Calculations on a single titanium adatom on tantalum (110) subjected to 1.5% in-plane biaxial compression with r²SCAN+rVV10 (remark: this method missed its lab check on metal adatoms; functionals disagree on its spin) yield an atomic adsorption energy with respect to the isolated atom (negative means binding) of -4.667 eV.
Calculations on a single Co adatom on Al(111) with Ge in a quarter of its top layer with r²SCAN+rVV10 (remark: this method missed its lab check on metal adatoms; the adatom is metastable, as it's lower once it enters or rearranges the surface; functionals disagree on its spin; the added element's arrangement is assumed) yield an atomic adsorption energy with respect to the isolated atom (negative means binding) of -3.273 eV.
Calculations on a Ni adatom on Ir(100) with RPBE (remark: the same calculation in r2SCAN+rVV10 missed its lab check on metal adatoms; functionals disagree on its spin) yield an atomic adsorption energy with respect to the isolated atom (negative means binding) of -4.236 eV.
Calculations on a P adatom on Ag(100) with RPBE (remark: not checked against measurements) yield an atomic adsorption energy with respect to the isolated atom (negative means binding) of -3.069 eV.
With r²SCAN+rVV10, we obtain for an isolated Al adatom on monolayer WS$_{2}$ under 3% biaxial tensile strain (remark: this method missed its lab check on metal adatoms; may depend on the cell and k-mesh) an atomic adsorption energy with respect to the isolated atom (negative means binding) of -1.467 eV.
With rev-vdW-DF2, we obtain for an individual F atom on an uncovered RuO$_{2}$(110) substrate (remark: not checked against measurements) an atomic adsorption energy with respect to the isolated atom (negative means binding) of -4.198 eV.
With PBEsol, we obtain for an isolated Pd adatom on Cl-terminated Si(100)-(2×1) (one Cl per dimer atom) (remark: the same calculation in r2SCAN+rVV10 missed its lab check on metal adatoms; the adatom is metastable, as it's lower once it enters or rearranges the surface) an atomic adsorption energy with respect to the isolated atom (negative means binding) of -3.778 eV.
Calculations on a single Ag adatom on Ru(0001) under 3% of biaxial tension with PBEsol (remark: the same calculation in r2SCAN+rVV10 missed its lab check on metal adatoms) yield an atomic adsorption energy with respect to the isolated atom (negative means binding) of -2.979 eV.
With r²SCAN+rVV10, we obtain for a Zr adatom on Pt(111) (remark: this method missed its lab check on metal adatoms; the program warned about an electronic state) an atomic adsorption energy with respect to the isolated atom (negative means binding) of -8.061 eV.
With rev-vdW-DF2, we obtain for a single Cl adatom on monolayer MoSe2 (remark: not checked against measurements) an atomic adsorption energy with respect to the isolated atom (negative means binding) of -1.150 eV.
With r²SCAN+rVV10, we obtain for an individual F atom on an uncovered MgO(100) substrate (remark: not checked against measurements) an atomic adsorption energy with respect to the isolated atom (negative means binding) of -2.135 eV.
Calculations on an isolated Pd adatom on H-terminated Ge(100)-(2×1) (one H per dimer atom) with PBEsol (remark: the same calculation in r2SCAN+rVV10 missed its lab check on metal adatoms; a lower site may have been missed; the adatom is metastable, as it's lower once it enters or rearranges the surface) yield an atomic adsorption energy with respect to the isolated atom (negative means binding) of -3.133 eV.
Calculations on an individual Os atom on an uncovered TiN(100) substrate with rev-vdW-DF2 (remark: the same calculation in r2SCAN+rVV10 missed its lab check on metal adatoms) yield an atomic adsorption energy with respect to the isolated atom (negative means binding) of -4.737 eV.
With r²SCAN+rVV10, we obtain for Mo/Au(111) (single adatom, 1.5% biaxial tensile strain) (remark: this method missed its lab check on metal adatoms) an atomic adsorption energy with respect to the isolated atom (negative means binding) of -2.605 eV.
Calculations on a single Sb adatom on Mo(211) with PBEsol (remark: not checked against measurements) yield an atomic adsorption energy with respect to the isolated atom (negative means binding) of -5.504 eV.
With r²SCAN+rVV10, we obtain for a single Re adatom on Cu(111) (remark: this method missed its lab check on metal adatoms) an atomic adsorption energy with respect to the isolated atom (negative means binding) of -3.130 eV.
With RPBE, we obtain for an individual Pt atom on an uncovered NiAl(110) substrate (remark: the same calculation in r2SCAN+rVV10 missed its lab check on metal adatoms) an atomic adsorption energy with respect to the isolated atom (negative means binding) of -4.727 eV.
With PBEsol, we obtain for a single C adatom on Nb(100) (remark: not checked against measurements) an atomic adsorption energy with respect to the isolated atom (negative means binding) of -10.066 eV.
Calculations on a S adatom on Ni(100) with r²SCAN+rVV10 (remark: not checked against measurements) yield an atomic adsorption energy with respect to the isolated atom (negative means binding) of -6.178 eV.
With r²SCAN+rVV10, we obtain for an isolated Fe adatom on clean β-Si$_{3}$N$_{4}$(0001) (remark: this method missed its lab check on metal adatoms; the surface is metastable, as it has a lower form) an atomic adsorption energy with respect to the isolated atom (negative means binding) of -4.831 eV.
Calculations on a single Zn adatom on θ-TaN(0001) carrying a complete NH layer on the next N sites with rev-vdW-DF2 (remark: the same calculation in r2SCAN+rVV10 missed its lab check on metal adatoms; an idealized termination) yield an atomic adsorption energy with respect to the isolated atom (negative means binding) of -0.166 eV.
Calculations on Ti/Rh(111) (single adatom, 1.5% biaxial tensile strain) with PBEsol (remark: the same calculation in r2SCAN+rVV10 missed its lab check on metal adatoms) yield an atomic adsorption energy with respect to the isolated atom (negative means binding) of -7.185 eV.
Calculations on a H adatom on Mg(0001) with PBEsol (remark: not checked against measurements) yield an atomic adsorption energy with respect to the isolated atom (negative means binding) of -2.424 eV.